Simulation summary

formula  symmetry  case  method  remark  result  experiment
15R-silicon carbide  -  [11-20], [1-100] shear strain component = +2.25%  HSE06  -  calculated Eg^dir 4.245 eV  unstrained SiC (cubic, F-43m): smallest direct gap = 6.0 eV (300 K)
Pb4ZnS5  R-3m, #166  using the Pb4CdS5 cell parameters  r2SCAN  -  electron effective mass m* 0.28 m₀  -
ZrTaCoSi2  I-4m2, #119  -  r2SCAN  -  speed of sound (shear waves, polycrystal) 2.810 km s⁻¹; Debye temperature derived from elastic moduli 373.3 K  -
Ni3Ga  Fm-3m, #225  -  LAK  -  calculated energy gap 0.0 eV  Ni3Ga (Cu3Au type, Pm-3m): band gap = 0 eV (a metal, no gap)
Nb2WMoSe8  Pmm2, #25  uniaxial strain ∥ [100]: +1.5%  rev-vdW-DF2  -  density of states within about 0.4 eV of the Fermi energy 0.432 states/eV per atom; E_strain 1.803 meV atom⁻¹; σ_uniaxial (tensile > 0) 1.988 GPa  -
Ga4Al3InAs6Bi2  Cm  -  PET-OMAD-S (machine-learned potential)  -  bulk modulus K 55 GPa  -
YScGe2O7  C2, #5  -  r2SCAN  -  formation energy from the elements -2.8 eV atom⁻¹  -
8H-zinc sulphide  -  (11-20) biaxial strain, ε = +1.2%  Stillinger-Weber (force field)  -  E_strain 1.684 meV atom⁻¹; average of the two in-plane principal stresses (tension taken as positive) 1.133 GPa  -
Bi2HfN2S2  I4/mmm, #139  -  MACE-MPA-0 (machine-learned potential)  -  formation energy from the elements -0.4 eV atom⁻¹  -
Sc2PtGa  P4/mmm, #123  -  MACE-MPA-0 (machine-learned potential)  -  elastic modulus C44 55.18 GPa; Voigt-Reuss-Hill Poisson ratio ν_VRH 0.317; longitudinal sound velocity vl (polycrystalline) 4.250 km s⁻¹; speed of sound (shear waves, polycrystal) 2.198 km s⁻¹; Debye temperature derived from elastic moduli 277.2 K  -
Ni3AgCu2In2  R3m, #160  -  HSE06  doubtful: it includes the strain energy of another functional's geometry  formation energy from the elements 0.0 eV atom⁻¹  -
Zn2Sn2GeO8  C2/m, #12  -  HSE06  -  calculated energy gap 3.3 eV  -